{"compound": "diffusion of the pair of substitutional Ti and a vacancy on Si sites along the Σ11 (113)[1-10] symmetric tilt grain boundary in fluorite CoSi2", "method": "RPBE", "remark": "not checked against measurements", "defect segregation energy with respect to bulk CoSi2 (negative = bound) [eV]": -2.46}